{"compound": "bixbyite yttria", "system": "substitutional N impurity at the O site neighboring an Y vacancy, charge -3, C1 symmetry", "method": "HSE06 at r2SCAN's lattice", "mean distance from N to 2 Y neighbours (for the defect's N) [Å]": 2.225}